DFT results

When ZnHgGe2P2As2 (P1, No. 1) is calculated with MACE-MPA-0 (machine-learned potential), the volume is 23.1 Å³/atom.
When Sn3Ge5 (P-43m) is calculated with revTPSS, the volume is 27.5 Å³/atom.
We ran DFT-HSE06 on PbCd3Se4 (Cm, No. 8) and found that its volume is 29.9 Å³/atom.
We ran DFT-PBEsol on SrSbO3 (R3, No. 146) and found that its volume is 15.3 Å³/atom.